First-principles data

Task: estimate the PBEsol result for Ca3As2P in P-62m (remark: without LO-TO splitting).
Answer: highest zone-center phonon frequency 397 cm⁻¹

Task: estimate the LDA result for ordered PbS0.25Se0.25Te0.5 in R3m.
Answer: volume 32 Å³ per atom

Q: What does PET-MAD-S 1.6+D3(BJ) (machine-learned potential) give for Ga9NAs8 in P31m (+1.6% (10-10) biaxial strain)?
A: The volume is 21 Å³ per atom.

Q: What does OFR2 give for GaAl3N3P in Amm2?
A: The calculated band gap is 0.0 eV.

Task: estimate the PBEsol result for Pb2Si3 in C2/m.
Answer: bulk modulus 53 GPa

Q: What does r2SCAN give for TaVN2 in Pmm2?
A: The formation energy is -1.3 eV per atom.

Q: What does PET-OMat-S (machine-learned potential) give for Li2WOF5 in Cm?
A: The lowest optical phonon at the zone centre (negative if imaginary) is 161.0 cm⁻¹.

Task: estimate the SG4 result for In3GaP2Sb2 in R3m (+1.2% biaxial strain in the (0001) plane).
Answer: volume 29 Å³ per atom